According to r²SCAN+SOC, the Pb2MoZrHf2 (001) surface (Immm) (7.6 Å slab) has a work function Φ of 4.12 eV. At the DFT-LDA level, the CuPd2Li (110) surface (Fm-3m) (4.2 Å slab) (remark: doubtful) shows an electronic density of states near the Fermi level (within about 0.2 eV) of 0.612 states/eV per atom. At the HSE06@PBE level, ordered CdS0.25Se0.25Te0.5 (Pmm2) shows a computed electronic band gap of 1.12 eV. At the rigid-ion Morse (force field) level, cubic SnSrO3 (Pm-3m) shows an isotropic shear modulus μ (Hill approximation) of 92.96 GPa, a Hill-averaged Young's modulus of 232.5 GPa, a C11 of 288.4 GPa, a C12 of 88.64 GPa, a C44 of 88.63 GPa and a ν (Hill average) of 0.250. According to PET-OMat-S (machine-learned potential), the GaSb (100) surface (I-4m2) (13.6 Å slab) has a surface energy per unit area of 0.25 J/m^2. According to DFT (PBEsol), a neutral Si vacancy in SiGe (Imm2) (under -1% of biaxial strain in the (001) plane ({100} on the underlying tetragonal axes), 32-atom cell) has an average nearest-neighbor outward relaxation at the defect site of -0.261 Å and a max. displacement of host atoms of 0.388 Å. According to DFT (PBEsol), neutral V_In in a sheet of ordered In0.5Ga0.5S (36-atom simulation cell) (remark: doubtful) has a valence band maximum below the vacuum level of 6.30 eV. According to r2SCAN meta-GGA, Ag2CS3 (Cmc21) has a volume of 19.6 Å^3/atom. At the PET-OMat-S (machine-learned potential) level, Al3AsP2 (Cmc21) shows a bulk modulus of 77 GPa. At the HSEsol level, the zincblende HgTe (110) surface (14.0 Å slab) shows a computed min. direct gap of 0.824 eV. When bulk HgTe (F-43m) is measured, the band gap is 0.0 eV (300 K). According to DFT (PBE), Zn5MgO6 (P31m) has a lattice constant a of 5.694 Å, a lattice parameter c of 5.285 Å, a density of 5.004 g cm⁻³, an average nearest-neighbour interatomic distance of 1.996 Å and a minimum interatomic distance of 1.984 Å. At the DFT (PBEsol) level, Ga2InP2As (Imm2) shows a lattice constant a of 3.977 Å, a lattice constant b of 3.994 Å and a lattice parameter c of 17.07 Å. According to MS2, Ga substituting for Si (site 6 of 7) in GeSi7C8 (P3m1) (4.76% Ga) has a computed maximum bandgap in the neighbourhood of the Fermi energy of 1.977 eV and a computed energy of the lowest unoccupied state relative to the highest occupied state of 0.000 eV. According to HSE06@PBE, Ta2O5 (Cmmm) has a computed maximum bandgap in the neighbourhood of the Fermi energy of 4.044 eV and a computed energy of the lowest unoccupied state relative to the highest occupied state of 4.044 eV. Experiment gives Ta2O5 (phase not stated) a band gap of 4.0 eV (n-type). At the HSE06 hybrid DFT level, Cd_Al in TaAlBa2O6 (P4/mmm) (1 in every 4 substituted) (remark: doubtful) shows a computed maximum bandgap in the neighbourhood of the Fermi energy of 1.686 eV, a computed energy of the lowest unoccupied state relative to the highest occupied state of 0.599 eV, a net spin magnetization integrated over the cell of 1 Bohr magnetons and a largest local magnetic moment (spin contribution) of 0.212 Bohr magnetons. At the DFT-LDA level, delta-MoN (P63mc) shows an electronic density of states near the Fermi level (within about 0.4 eV) of 0.402 states/eV per atom.